Simulation summary

BaSrHfZrO6 (space group #47)
functional: GGA-PBEsol
remark: doubtful: the cell and its end members may not have kept one structure
energy of mixing from Ba2HfZrO6 and Sr2HfZrO6 in the P4/mmm structure: 1.494 meV/atom